Computed values

harmonic transition-state theory on RPBE//rev-vdW-DF2 predicts that the reaction HCOOH* → CHOH* + O* on Mo(110) precovered with 1.7 (CH3)3CN per nm² (1.75 nm² cell) has a log10 k_fwd (s⁻¹) at 200 °C of 9.0, a log10 k_fwd (s⁻¹) at 300 °C of 9.8, a log10 k_fwd (s⁻¹) at 400 °C of 10.3 and a log10 of the reverse rate constant in s⁻¹ at 300 °C, per site at unit coverages of -2.1. LAK on r2SCAN geometries predicts that a Ga atom (bonded to 4 O at 1.82 to 1.88 Å) (the 2nd highest in coupling of 3 such) in amorphous oxide of Ga and Zn in the atomic ratio 1:1 (defect-free, quenched sample 4) (remark: such values missed their lab check; a learned potential made the glass) has a ⁷¹Ga quadrupolar coupling constant C_Q of 11.0 MHz. rev-vdW-DF2//r2SCAN+rVV10 gives the reaction Zn* + 2 Cl* + 2 PEt3(g) → Zn vacancy + ZnCl2(PEt3)2(g) at a top Zn atom (originally bonded to 4 Cl) on δ-ZnCl2 (100) slab (1.82 nm² cell) (remark: not checked against measurements) an energy change of the overall reaction per etched atom of 0.10 eV. r2SCAN+rVV10//rev-vdW-DF2 predicts that solid Ga2(C8H5F3NO)2(OtBu)4 (C8H5F3NO has SMILES [O-]C(=Cc1ccccn1)C(F)(F)F) (molecular crystal, space group P21/c, 4 formula units per primitive cell, hypothetical packing copied from the Al analogue) (remark: the same calculation in rev-vdW-DF2 missed its lab check on differences between like compounds) has a ΔE_sub (static, no vibrations) of 177.9 kJ/mol and a heat of sublimation at 298 K (approximated as static energy − 2RT) of 172.9 kJ/mol. LC-ωPBE predicts that an In dangling bond with two As and one O back bonds near the interface between Al2O3 and In-terminated InAs(001) (0.7 Å into the InAs from interface 2, the lower cation-terminated (001) face of InAs against Al2O3, total charge 0, reaction: In• + H2O → In-OH + H) (remark: one path at one site in one model; the released atom ends up bonded, not free; an end point may not be fully relaxed; not checked against measurements) has a transition-state energy relative to the isolated neutral dangling bond and gas-phase H2O of 1.68 eV. HISS predicts that N on O's site near the interface of amorphous Al2O3 on amorphous InGaZn4O7 (6.4 Å into the amorphous InGaZn4O7 from interface 1, at a site bonded to 1 Ga + 1 In + 2 Zn) (remark: one site in one model; a metastable level in HSE06; includes a wider rearrangement of the stack; not converged with the cell's size; the same calculation in HSE06 missed its lab check) has a thermodynamic transition level ε(+4/+3) relative to the valence band maximum of amorphous InGaZn4O7 of 1.66 eV and a thermodynamic transition level ε(+3/+2) relative to the valence band maximum of amorphous InGaZn4O7 of 1.66 eV. r2SCAN-D4/SMD//B3LYP-D4 predicts that neutral Si–O bond hydrolysis in Si(OH)2F–OSiH3 (SiO2 cluster model) in water (2 further explicit waters, in pure water, associative path) (remark: this method missed its lab check; in ωB97M-V/SMD it lies below a neighboring minimum, so is no barrier from that side) has a ΔG‡(TS2, H transfer) measured from the separated reactants at 25 °C of 44.1 kJ/mol and a relative Gibbs energy of the third transition state (hydrogen transfer, 25 °C, separated reactants = 0) of 43.2 kJ/mol. binary-encounter-Bethe (BEB) theory on G0W0 levels//ωB97X-D3(BJ) predicts that gaseous HfClBr (name: bromochlorohafnium) (remark: not checked against measurements; spin-contaminated) has a 8 eV total electron ionisation (EI) cross-section of 0.0304 Å², a 10 eV total electron ionisation (EI) cross-section of 0.648 Å², a 12 eV total electron ionisation (EI) cross-section of 1.41 Å², a 15 eV total electron ionisation (EI) cross-section of 3.75 Å², a 20 eV total electron ionisation (EI) cross-section of 7.04 Å² and a 30 eV total electron ionisation (EI) cross-section of 10.7 Å². DFT (PBEsol) gives t-phase ZrO2 (P42/nmc) with 12.5% Ga (cation-site basis) and 3.12% compensating O vacancies (O-site basis) (clamped to the polar phase's (111) plane at 0% biaxial strain, in its own lowest orientation, one quasi-random Zr28Ga4O62 cell) (remark: the same calculation in r2SCAN+rVV10 missed its lab check; the tetragonal cell is distorted, and is tetragonal only on average) a mean static relative permittivity at constant strain of 32.2, a static permittivity normal to the film at fixed strain, with its fourfold axis at about 55° to the film's normal of 28.1, a minimum principal value of the static relative permittivity tensor at fixed strain of 25.2, an intermediate principal low-frequency dielectric constant at constant strain, ionic plus electronic of 33.4 and an ε_max^S (static, largest principal value) of 37.9. TASK on r2SCAN geometries predicts that C-doped GaSb (F-43m, 2.7×10²⁰ cm⁻³, 1.56% of Ga sites substituted) (periodic array of neutral dopants, at the undoped r2SCAN+rVV10 lattice, no spin-orbit coupling) (remark: not checked against measurements) has a doped-to-undoped conduction band velocity ratio at the filling level for one electron per dopant, corrected for supercell band folding of 0.82, a Bloch character of the unfolded conduction band at the filling level for one electron per dopant atom of 86 %, a C-projected weight of the conduction band at the EF expected for one electron per dopant of 2.3 % and a host CB weight on the substitution site before doping (at EF for one electron per dopant) of 0.8 %. DFT (PBEsol) predicts that the band of the As-Si stretch of Si bonded to As and three C (one mode per cell) at the reacting site after the step SiMe3(NMe2) → SiMe3* + NMe2* on bare InAs(110) (1.6 nm² cell) (remark: not checked against measurements; the product may have lower forms) has an IR band intensity per simulation cell (electric field along the surface normal) of 5.4 km/mol. ωB97X-D3(BJ) predicts that an intermediate in the gas-phase formation of Co(C2H5)Cl and Zn(C2H5)Cl from CoCl2 and Zn(C2H5)2 via ligand exchange (quartet, with both the old and the new bonds) has a r(Co–Cl) of the scissile bond of 2.25 Å, a Co-Cl MBO (bond broken on reaction) of 0.68, a r(Zn–C) of the scissile bond of 2.13 Å, a Zn-C MBO (bond broken on reaction) of 0.54, a Co-C bond distance (bond that forms during the reaction) of 2.12 Å and a Mayer bond order of the Co–C bond formed in the reaction of 0.56. DFT (r2SCAN) predicts that an O atom (bonded to 1 Ga and 2 Zn; 2.74 Å from the defect) at interstitial H (charge -1; as H on metal; nearest metals Ga at 1.6 Å, In at 2.1 Å, Zn at 2.9 Å, Zn at 3.4 Å and Zn at 3.4 Å) in a-In–Ga–Zn–O with cation ratio In:Ga:Zn = 1:2:1 (remark: such values missed their lab check; a learned potential made the glass; usually not the lowest form at this charge; includes a lasting rearrangement of the glass) has an electric quadrupole coupling constant C_Q of the O-17 nucleus of 6.02 MHz and an electric field gradient asymmetry parameter of 0.32. rev-vdW-DF2 gives the band of the skeletal bend at CH bonded to two C and Ru (mixed with the antisymmetric Ru-C stretch of CH bonded to two C and Ru; the lower in wavenumber of 2 such; 2 modes per cell) at the reacting site before the step O-Ru(C5H5)* + H2O → O-Ru(OH)* + CpH (earlier: RuCp2 binds at O-H and loses Cp as CpH) on SiO2(101) (α-cristobalite, 4.9 single silanols/nm²) (1.6 nm² cell) (remark: not checked against measurements) an IR band intensity per simulation cell (electric field along the surface normal) of 1.6 km/mol. r2SCAN+rVV10 gives Zn_5 on clean GaN(10-10) (unreacted with the surface) (remark: this method missed its lab check) a relative energy of the upright or heaped isomer with respect to the flat-lying isomer of 1.13 eV. ωB97M-V//ωB97X-D3(BJ) gives the gas-phase dissociation Pt(CO)3(SMe2) → Pt(CO)2(SMe2) + CO (remark: not checked against measurements) a BDE(0 K) of 0.64 eV. DFT (r2SCAN) predicts that cubic gallium antimonide (F-43m) (in compression along [100], other stresses relaxed) has a lateral strain ε_lat normal to the plane containing the load axis and [010] at 0.8% longitudinal compressive strain of 0.2 %, a lateral strain ε_lat normal to the plane containing the load axis and [010] at 2% longitudinal compressive strain of 0.6 %, a lateral strain ε_lat normal to the plane containing the load axis and [010] at 4% longitudinal compressive strain of 1.3 %, a lateral strain ε_lat normal to the plane containing the load axis and [010] at 6% longitudinal compressive strain of 2.0 %, a lateral strain ε_lat normal to the plane containing the load axis and [010] at 8% longitudinal compressive strain of 2.8 % and a lateral strain ε_lat normal to the plane containing the load axis and [010] at 10% longitudinal compressive strain of 3.6 %. hybrid DFT (HSE06) predicts that a vacancy–S defect pair (V_In–S_P) in cubic indium phosphide (F-43m) (charge 0, spin 1, about Cs symmetry, nucleus: P with 4 In at 2.56 to 2.57 Å, 4.07 Å from the atom with the most spin, mean of 2 alike) (remark: the ground state is unsure; the isotropic part lacks core polarization) has a ³¹P Fermi contact hyperfine constant of 16.8 MHz and a dipolar ³¹P hyperfine coupling T (A∥ = A_iso + 2T) of 7.90 MHz. DFT (r2SCAN) predicts that an O atom (bonded to 4 In; 2.75 Å from the defect) at an O vacancy (charge +2; the missing O was bonded to 2 In and 2 Zn; nearest metals Zn at 2.3 Å, Zn at 2.4 Å, In at 2.5 Å, In at 2.6 Å and Zn at 2.9 Å) in amorphous oxide of In and Zn in the atomic ratio 1:3 (remark: not checked against measurements; a learned potential made the glass; without the cell's charged background, about 0.2 eV higher per unit of positive charge; with the core hole its sign may differ) has an initial-state O 1s core-level shift (CLS) from the mean O binding energy in the defect-free film of 0.29 eV and an initial-state chemical shift of the O 1s XPS binding energy from the same atom's defect-free value of 0.29 eV. DFT (r2SCAN) gives Y on Zr's site next to interstitial H in HfZrO4 (Pc) (net spin 0 μB at charge 0 and 1 μB at charge -1) (remark: one charge is never the lowest (negative U); one charge would lose its carrier to a band; such values missed their lab check) a Franck–Condon relaxation energy in charge state 0 after a vertical transition from charge state -1 of 1.17 eV, an electron–phonon coupling strength (Huang–Rhys factor) in charge state 0, from the geometry of charge state -1 of 23, an effective phonon energy ħΩ in charge state 0, along the 0/-1 configuration coordinate of 46 meV and an effective phonon energy ħΩ in charge state -1, along the 0/-1 configuration coordinate of 40 meV. r2SCAN+rVV10//rev-vdW-DF2 predicts that cyclo[CH2CH2CH2CH2CH2CH2]* → cyclo[CH2CH2CH2CH2CH2CH]* + H* on Rh(100) (remark: the same calculation in rev-vdW-DF2 missed its lab check) has a transition-state energy relative to the adsorbed reactant of 0.40 eV and an ETS − E(gas-phase reactant) of -0.53 eV. DFT (PBEsol) gives polar orthorhombic (Pca21) HfO2 with Y on 6.25% of the cation sites and Ta on 6.25% of the cation sites (clamped to the polar phase's (001) plane at 0% biaxial strain, in its own lowest orientation, one quasi-random Hf28Y2Ta2O64 cell) (remark: not checked against measurements) an energy difference from the polar Pca2_1 film, E − E_film(Pca2_1) of 0.0 meV per formula unit. DFT (r2SCAN) predicts that an O atom (bonded to 3 Ga; 3.62 Å from the defect) at interstitial H (charge +1; as a hydroxyl; nearest metals Ga at 2.4 Å, Zn at 2.6 Å, Ga at 2.6 Å, Zn at 3.1 Å and Ga at 3.1 Å) in amorphous oxide of Ga and Zn in the atomic ratio 5:1 (remark: such values missed their lab check; a learned potential made the glass; includes a lasting rearrangement of the glass) has an electric quadrupole coupling constant C_Q of the O-17 nucleus of 6.37 MHz and an electric field gradient asymmetry parameter of 0.21. DFT (r2SCAN) gives Zn substituting for Co at the coincidence interface of Si-terminated CoSi2(111) with Ta-terminated WC-type TaN(0001) (substituting on the most open Co site, one solute atom per 0.86 nm², matched at 7:12 surface cells, rotated by 10.9°, TaN strained by -2.2% and -2.2%) (remark: not checked against measurements; an idealized interface, with no sites tried inside the TaN) an impurity segregation energy with respect to a substitutional lattice site in bulk CoSi2 (negative if bound) of -0.33 eV.